When palmierite-type Ba$_{3}$V$_{2}$O$_{8}$(0001) on top of rhombohedral Al$_{2}$O$_{3}$(0001) is calculated with r²SCAN+rVV10 with HSE06 band edges, the hole barrier from Ba$_{3}$V$_{2}$O$_{8}$ into Al$_{2}$O$_{3}$ is 0.0157 eV and the electron barrier from Al$_{2}$O$_{3}$ into Ba$_{3}$V$_{2}$O$_{8}$ is -2.84 eV.